* InB4P4Sb (I-4, no. 82): PBEsol K0 127 GPa